First-principles data

Q: What does PBEsol ΔSCF on r2SCAN+rVV10 geometries give for an F atom (in CF2; bonded to C; one of 2 alike) of reacted CF2 (turned into CHF2O (with OH from the slab, on Si)) on α-cristobalite SiO2(101) with 4.9 single silanols per nm² (coverage 0.61 per nm²) (remark: not checked against measurements; other products may be lower)?
A: The chemical shift ΔEb of the fluorine 1s binding energy relative to fluorine bonded to carbon in CF2 vapour is -3.09 eV.